Simulation summary

Q: What does r2SCAN-D4//ωB97X-D3(BJ) give for the reactant complex of the gas-phase abstraction Ru(EtCp)(dmpd) + F → Ru(cyclo[C(CH2CH2)CHCHCHCH])(dmpd) + HF (doublet; dmpd: 2,4-dimethylpentadienyl) (remark: not checked against measurements)?
A: The enthalpy at 298 K with respect to the infinitely separated reactants is -259.2 kJ/mol.

Task: estimate the r2SCAN+rVV10 result for zinc blende GaN with Sr on 16.7% of the cation sites and Hf on 16.7% of the cation sites (stress-free, one quasi-random Ga32Sr8Hf8N48 cell) (remark: not checked against measurements).
Answer: unit-cell edge length a 4.729 Å

Task: estimate the harmonic transition-state theory on RPBE//rev-vdW-DF2 result for SiH₄(ads) → SiH₃(ads) + H(ads) on MoSi₂(112) (tetragonal, Si termination, F precoverage 16.9 nm⁻²) (supercell area of 1.24 nm²) (remark: the layer has a lower arrangement that the search missed; the surface itself rearranges; the layer rearranges into a higher form than its reference, and a lower one may exist; may include a further rebuilding of the surface).
Answer: log10 γ (reaction probability per gas-phase collision with the surface, no blocking by the layer, 300 °C) -24.9

Q: What does r²SCAN give for a Si vacancy near the pseudomorphic Si/Si₀.₇₅Ge₀.₂₅(001) interface (in Si₀.₇₅Ge₀.₂₅, 2.1 Å from interface 1, bonded to 4 Si atoms) (remark: one site in one model; one charge is only metastable; a nearby site is lower; a lower state of another sort isn't counted; the same calculation in HSE06 missed its lab check)?
A: The (+2/+1) charge transition level above the VBM of Si₀.₇₅Ge₀.₂₅ is -0.21 eV and the (+1/0) charge transition level above the VBM of Si₀.₇₅Ge₀.₂₅ is -0.07 eV.

Q: What does r2SCAN+rVV10 give for one V atom on free-standing monolayer 1T-PtS2 with one S vacancy in the upper face (where it lands from above, in a periodic sheet of 47 atoms)?
A: The absolute HOMO level on the vacuum scale, atom side is -6.16 eV and the LUMO level, with the atom-side vacuum level as zero is -4.85 eV.

Q: What does LAK on r2SCAN geometries give for an O atom (bonded to 4 In; 2.34 Å from the defect) at interstitial H (charge +1; as a hydroxyl; nearest metals In at 2.5 Å, In at 2.6 Å, In at 2.6 Å, In at 3.0 Å and In at 3.4 Å) in amorphous In₂O₃ (remark: such values missed their lab check; a learned potential made the glass; the sign means little, as η is near 1)?
A: The ¹⁷O quadrupole coupling C_Q (eQV_zz/h) is -1.18 MHz.

Task: estimate the DFT-LDA result for anatase TiO2 with 2 In for Ti and 2 interstitial H in 8 formula units (lowest arrangement found, stress-free, space group P1, the ideal anatase cell's axes a ≤ b) (remark: the same calculation in r2SCAN+rVV10 missed its lab check).
Answer: soft-mode fraction of the ionic dielectric tensor component ε_ion,cc 0.21

Task: estimate the RPBE//r2SCAN+rVV10 result for the reaction B(C2H5)2* → BH(C2H5)* + C2H4(g) (β-hydride elimination; the group's β H atom goes to the B atom that bore the alkyl) at the two atoms of one dimer (Si-B(C2H5)2 and Si-H) on Si(001) 2x1 (rest of the surface covered with H) (cell area 2.36 nm²) (remark: not checked against measurements).
Answer: reaction energy to the separated products 1.12 eV

Q: What does rev-vdW-DF2 on r2SCAN+rVV10 geometries give for an isolated CH₄ molecule on unsupported graphene perforated by a one-ring, six-atom pore (physically adsorbed) (remark: the molecule can also react with the sheet)?
A: The largest counter-aligned local moment, magnitude within its PAW sphere is 0.52 μB and the largest local magnetic moment (magnitude, within the PAW sphere) is 0.52 μB.

Task: estimate the r2SCAN+rVV10 result for HfO₂ in the tetragonal P42/nmc phase with 6.25% calcium and 12.5% tantalum substitution on the cation sublattice (σ = 0, single SQS configuration, Hf₂₆Ta₄Ca₂O₆₄) (remark: the tetragonal cell is distorted, and is tetragonal only on average).
Answer: Q_Bader(Ta), mean 3.02 e, Q_Bader(Hf), mean 2.73 e, Q_Bader(Ca), mean 1.60 e and Q_Bader(O), mean -1.35 e

Task: estimate the rev-vdW-DF2 result for the band of the O-H stretch of OH bonded to Si (one mode per cell) at the reacting site after the step O-H* + SiMe3(OMe) → O-SiMe2(OMe)* + CH4 on α-cristobalite SiO2(101) with 4.9 single silanols per nm² (1.6 nm² cell) (remark: such values missed their lab check in r2SCAN+rVV10; the product may have lower forms).
Answer: band position (harmonic approximation) 3651 cm^-1

Q: What does collision-limit rate theory on ωB97M-V//ωB97X-D3(BJ) give for the gas-phase protolysis RhH2Cl + H2 → RhH3 + HCl (remark: this method missed its lab check on rates; no saddle was found, and the real rate may be far lower)?
A: The log10 of an upper limit on the reaction probability per collision at 100 °C in the high-pressure limit is -3.5, the log10 of an upper limit on the reaction probability per collision at 200 °C in the high-pressure limit is -2.8, the log10 of an upper limit on the reaction probability per collision at 300 °C in the high-pressure limit is -2.4 and the log10 of an upper limit on the reaction probability per collision at 400 °C in the high-pressure limit is -2.1.

Q: What does PBEsol with a finer k-mesh on r2SCAN+rVV10 geometries give for the Pt(111)/wz-Al₀.₆₇Sc₀.₃₃N(0001)/Pt(111) heterostructure under short-circuit conditions (8 cation planes thick, ordered alloy with zigzag chains of the rarer cation, fcc Pt strained to fit the film, abrupt single-domain model, polarized from bottom to top, with one N vacancy in the outermost layer at the top interface, one per 55 Å², neutral cell) (remark: not checked against measurements)?
A: The vacancy creation energy referred to N₂ at 0 K, with no correction is 1.83 eV.

Task: estimate the DLPNO-CCSD(T)/CBS//B3LYP-D4 plus ωB97M-V/SMD solvation result for the reaction of the HF₂⁻ ion with SiH(GeH₃)(OH)-H (a cluster model of SiGe) in water that breaks the Si-H bond (3 extra explicit H2O, [etchant] = 1 M, associative pathway) (remark: this method missed its lab check).
Answer: reactant-complex free energy at 25 °C, referenced to the free reactants 22.1 kJ/mol, relative Gibbs energy of TS1 (Si-F formation, 25 °C, separated reactants taken as zero) 65.3 kJ/mol, free energy of the adduct intermediate relative to the isolated reactants at 25 °C 33.9 kJ/mol, Gibbs free energy ΔG at 25 °C of the second transition state, in which the Si–H bond breaks and hydrogen is transferred, referenced to infinitely separated reactants 62.1 kJ/mol and relative Gibbs energy of the post-reaction complex (25 °C, separated reactants as zero) -87.1 kJ/mol

Q: What does rev-vdW-DF2 give for the band of the Mo-O stretch of OH bonded to three Mo (one mode per cell) at the reacting site after the step H2O → OH* + H* (H2O dissociates at a bond to H) on Mo(110) with O occupying threefold hollows at half-monolayer coverage, (2×1) (1.1 nm² surface cell) (remark: the product may have lower forms)?
A: The ⟨d⟩ of the stretching bonds is 2.199 Å.

Task: estimate the r2SCAN ΔSCF result for a Zn atom (with a share of the trapped electrons; neighbours O at 1.97, 2.09 and 2.12 Å; nearest metal In at 2.55 Å; 4.7 Å from the defect) at interstitial H (charge -1; as a hydroxyl; nearest metals In at 2.6 Å, Zn at 2.7 Å, In at 2.7 Å, Zn at 2.9 Å and Zn at 2.9 Å) in a-In-Zn-O (cation ratio In:Zn = 1:3) (remark: not checked against measurements; a learned potential made the glass; it may ionize in a larger cell; metals trap two of the electrons, and in HSE06 such forms are almost never as stable as charge +1; includes a lasting rearrangement of the glass; without the cell's charged background, about 0.2 eV higher per unit of positive charge).
Answer: Zn 2p core-level shift (CLS) from the mean Zn binding energy in the pristine film 0.30 eV